Simulation summary

Calculations on Ag<sub>3</sub>Au<sub>3</sub>O<sub>4</sub> (space group R-3m) with DFT-r2SCAN yield a ρ<sub>calc</sub> of 9.819 g/cm³, an avg. NN distance r<sub>NN</sub> of 2.023 Å, a lattice parameter a of 6.556 Å, a unit cell dimension c of 13.34 Å, a mean separation ⟨d⟩ between gold and its 2 closest neighbors of 2.018 Å and a mean separation ⟨d⟩ between silver and its 2 closest neighbors of 2.028 Å.

With DFT-r2SCAN, we obtain for CaMgSe2 (space group P4/mmm) a ρ<sub>calc</sub> of 3.917 g/cm³, an avg. NN distance r<sub>NN</sub> of 2.866 Å, a lattice parameter a of 4.053 Å, a unit cell dimension c of 5.736 Å and a shortest interatomic distance involving Mg of 2.866 Å.

With DFT-r2SCAN, we obtain for Cs6B2AsP3 (space group P1) a ρ<sub>calc</sub> of 3.603 g/cm³, an avg. NN distance r<sub>NN</sub> of 2.627 Å, a lattice parameter a of 6.963 Å, a unit cell dimension b of 6.971 Å, a unit cell dimension c of 9.974 Å and an average Cs-site bond length (9 nearest neighbors) of 3.783 Å.

Calculations on IrWO<sub>4</sub> (space group I4<sub>1</sub>md) with DFT-r2SCAN yield a ρ<sub>calc</sub> of 11.01 g/cm³, an avg. NN distance r<sub>NN</sub> of 1.959 Å, a lattice parameter a of 6.472 Å, a unit cell dimension c of 6.340 Å and an average Ir-site bond length (6 nearest neighbors) of 2.032 Å.

With DFT-r2SCAN, we obtain for Sr<sub>2</sub>GaO<sub>4</sub> (space group I4/mmm) a ρ<sub>calc</sub> of 5.405 g/cm³, an avg. NN distance r<sub>NN</sub> of 2.117 Å, a lattice parameter a of 3.887 Å, a unit cell dimension c of 12.56 Å and an average Ga-site bond length (6 nearest neighbors) of 1.967 Å.

With DFT-r2SCAN, we obtain for KLiCdSe<sub>2</sub> (space group P3m1) a ρ<sub>calc</sub> of 3.995 g/cm³, an avg. NN distance r<sub>NN</sub> of 2.759 Å, a lattice parameter a of 4.379 Å, a unit cell dimension c of 7.920 Å and an average Se-site bond length (4 nearest neighbors) of 2.688 Å.

Calculations on B<sub>4</sub>P<sub>2</sub>AsSb (space group R3m) with DFT-r2SCAN yield a ρ<sub>calc</sub> of 4.567 g/cm³, an avg. NN distance r<sub>NN</sub> of 2.010 Å, a lattice parameter a of 3.382 Å, a unit cell dimension c of 33.23 Å and an average B-site bond length (4 nearest neighbors) of 2.075 Å.

With DFT-r2SCAN, we obtain for ZrInGa2 (space group I-4m2) a ρ<sub>calc</sub> of 7.586 g/cm³, an avg. NN distance r<sub>NN</sub> of 2.819 Å, a lattice parameter a of 3.987 Å, a unit cell dimension c of 9.517 Å and an average Ga-site bond length (12 nearest neighbors) of 3.009 Å.

With DFT-r2SCAN, we obtain for MgAg2HfTe4 (space group I-42m) a ρ<sub>calc</sub> of 5.758 g/cm³, an avg. NN distance r<sub>NN</sub> of 2.766 Å, a lattice parameter a of 6.460 Å, a unit cell dimension c of 12.84 Å and a mean separation ⟨d⟩ between silver and its 4 closest neighbors of 2.805 Å.

Calculations on Au2Ag2In (space group C2/m) with DFT-r2SCAN yield a ρ<sub>calc</sub> of 13.26 g/cm³, an avg. NN distance r<sub>NN</sub> of 2.900 Å, a lattice parameter a of 9.149 Å, a unit cell dimension b of 4.160 Å, a unit cell dimension c of 6.500 Å and a conventional unit cell angle β of 132.8 degrees.

Calculations on SrAu<sub>2</sub>Te<sub>2</sub> (space group I4/mmm) with DFT-r2SCAN yield a ρ<sub>calc</sub> of 9.025 g/cm³, an avg. NN distance r<sub>NN</sub> of 3.031 Å, a lattice parameter a of 4.232 Å, a unit cell dimension c of 15.14 Å and an average Au-site bond length (8 nearest neighbors) of 2.956 Å.

Calculations on Cs<sub>4</sub>GaI<sub>5</sub> (space group I4) with DFT-r2SCAN yield a ρ<sub>calc</sub> of 3.738 g/cm³, an avg. NN distance r<sub>NN</sub> of 3.521 Å, a lattice parameter a of 11.92 Å, a unit cell dimension c of 7.726 Å and an average Cs-site bond length (6 nearest neighbors) of 3.867 Å.

Calculations on Sr<sub>2</sub>Y (space group I4/mmm) with DFT-PBEsol yield a ρ<sub>calc</sub> of 3.441 g/cm³, an avg. NN distance r<sub>NN</sub> of 3.790 Å, a lattice parameter a of 3.906 Å, a unit cell dimension c of 16.71 Å and an average Y-site bond length (12 nearest neighbors) of 3.829 Å.

Calculations on A15 Ti<sub>3</sub>Ir (space group Pm-3n) ((001) plane strained biaxially by +1.2%) with DFT-r2SCAN yield a ρ<sub>calc</sub> of 8.925 g/cm³, an avg. NN distance r<sub>NN</sub> of 2.560 Å, a shortest center-to-vertex distance in the Ir coordination polyhedron of 2.754 Å, a distance from iridium to the furthest atom in its first coordination sphere of 2.825 Å and a perpendicular strain ε<sub>⊥</sub> along the (001) normal of -2.123 %.

With DFT-r2SCAN, we obtain for Hf<sub>2</sub>RuCu (space group Fm-3m) a ρ<sub>calc</sub> of 12.82 g/cm³, an avg. NN distance r<sub>NN</sub> of 2.800 Å, a lattice parameter a of 6.465 Å and an average Ru-site bond length (8 nearest neighbors) of 2.800 Å.

Calculations on LaNiGe<sub>3</sub> (space group I4mm) with DFT-r2SCAN yield a ρ<sub>calc</sub> of 7.342 g/cm³, an avg. NN distance r<sub>NN</sub> of 2.540 Å and a mean separation ⟨d⟩ between nickel and its 5 closest neighbors of 2.383 Å.

With DFT-r2SCAN, we obtain for W2Ru3Ag3 (space group Amm2) a ρ<sub>calc</sub> of 13.40 g/cm³, an avg. NN distance r<sub>NN</sub> of 2.616 Å, a lattice parameter a of 4.479 Å, a unit cell dimension b of 5.593 Å, a unit cell dimension c of 9.841 Å and an average Ag-site bond length (12 nearest neighbors) of 2.816 Å.

Calculations on TiCuZnCd (space group Pmmm) with DFT-r2SCAN yield a ρ<sub>calc</sub> of 7.670 g/cm³, an avg. NN distance r<sub>NN</sub> of 2.733 Å, a lattice parameter a of 3.345 Å, a unit cell dimension b of 4.324 Å, a unit cell dimension c of 4.329 Å and an average Cd-site bond length (12 nearest neighbors) of 2.843 Å.

Calculations on AlLaPt (space group P4/nmm) with DFT-r2SCAN yield a ρ<sub>calc</sub> of 9.013 g/cm³, an avg. NN distance r<sub>NN</sub> of 2.805 Å, a lattice parameter a of 4.320 Å, a unit cell dimension c of 7.128 Å and an average Al-site bond length (8 nearest neighbors) of 2.829 Å.

Calculations on CrPt<sub>2</sub>Ni<sub>2</sub> (space group C2/m) with DFT-r2SCAN (remark: not the ground state) yield a ρ<sub>calc</sub> of 14.12 g/cm³, an avg. NN distance r<sub>NN</sub> of 2.594 Å, a lattice parameter a of 8.247 Å, a unit cell dimension b of 3.782 Å, a unit cell dimension c of 5.859 Å and a conventional unit cell angle β of 133.9 degrees.

Calculations on LuTiGe4 (space group Amm2) with DFT-r2SCAN yield a ρ<sub>calc</sub> of 7.904 g/cm³, an avg. NN distance r<sub>NN</sub> of 2.652 Å, a lattice parameter a of 3.748 Å, a unit cell dimension b of 3.777 Å, a unit cell dimension c of 15.23 Å and an average Ti-site bond length (10 nearest neighbors) of 2.803 Å.

Calculations on Cu<sub>2</sub>MgGeTe<sub>4</sub> (space group I-42m) with DFT-r2SCAN yield a ρ<sub>calc</sub> of 5.359 g/cm³, an avg. NN distance r<sub>NN</sub> of 2.611 Å, a lattice parameter a of 6.167 Å, a unit cell dimension c of 11.97 Å and an average Mg-site bond length (4 nearest neighbors) of 2.807 Å.

With DFT-r2SCAN, we obtain for MgPdO<sub>3</sub> (space group R-3) a ρ<sub>calc</sub> of 5.649 g/cm³, an avg. NN distance r<sub>NN</sub> of 1.997 Å, a lattice parameter a of 5.135 Å, a unit cell dimension c of 13.80 Å and an average Mg-site bond length (6 nearest neighbors) of 2.095 Å.

Calculations on ScRh<sub>2</sub>Cu (space group P4/mmm) with DFT-r2SCAN yield a ρ<sub>calc</sub> of 9.095 g/cm³, an avg. NN distance r<sub>NN</sub> of 2.693 Å, a lattice parameter a of 3.973 Å, a unit cell dimension c of 3.636 Å and an average Cu-site bond length (12 nearest neighbors) of 2.732 Å.